amorphous SiO2 surface model (OH coverage = 4.1 nm⁻²), band of the bend of OH bonded to Si (mixed with the Si-O stretch of OH bonded to Si; motion of the slab's own bonds; the 3rd highest in wavenumber of 3 such; 3 modes per cell), 1.5 nm² supercell
functional: rev-vdW-DF2
remark: such values missed their lab check in r2SCAN+rVV10; one small patch, and a learned potential made the glass; less sure, as it couples to atoms that were held
harmonic vibrational frequency (intensity-weighted average): 837 1/cm